With r2SCAN+rVV10, we obtain for the reaction Si-O + NH3 → Si-NH2 + H-O of one molecule with one Si-O bond in organosilicate glass (SiCOH) with two methyl groups to three Si (modelled as Si27C18O45H54) (at one 1.63 Å bond picked for a low product, with the attacked Si bonded to 3 O and 1 C, and the leaving O to 2 Si at an angle of 138° to the bond, at the transition state) (remark: the glass is a bond-switching model) a Si–O distance (attacked atom to leaving atom) of 2.38 Å, a Si···N separation of the attacked centre and the guest molecule's N of 1.86 Å, a N–H distance (N from the molecule, H the transferred atom) of 1.06 Å and a d(O_leaving–H_transferred) of 1.57 Å.
Calculations on the reaction Si-O + H2O → Si-OH + H-O of one molecule with one Si-O bond in ordinary-density a-SiO2 constructed with a bond-switching algorithm (product of attack on Si with 4 O ligands, at one bond of length 1.63 Å selected for a low TS, leaving O attached to 2 Si at 130° relative to the bond) with r2SCAN+rVV10 (remark: the glass is a bond-switching model) yield a Si–O distance (attacked atom to leaving atom) of 2.75 Å, a Si···O separation of the attacked centre and the guest molecule's O of 1.63 Å, an O–H distance (O from the molecule, H the transferred atom) of 1.75 Å and a d(O_leaving–H_transferred) of 0.98 Å.